{"compound": "tantalum niobium carbide TaNbC2", "space_group": "C2/m, no. 12", "system": "(010) face, 7.9 Å slab", "method": "r²SCAN", "electron work function [eV]": 3.84}
{"compound": "Heusler Ni2MnSn(110) surface", "space_group": "Fm-3m, no. 225", "system": "6.4 Å slab", "method": "GGA-PBE", "electron work function [eV]": 4.48}
{"compound": "ScHfCu2", "space_group": "P4/mmm", "system": "(110) surface, 9.0 Å film", "method": "r²SCAN", "electron work function [eV]": 3.85}
{"compound": "bcc elemental iron(110) surface", "space_group": "Im-3m, no. 229", "system": "9.9 Å slab", "method": "GGA-PBE", "electron work function [eV]": 4.82, "experiment": "work function 5 eV (single crystal, (110) face)"}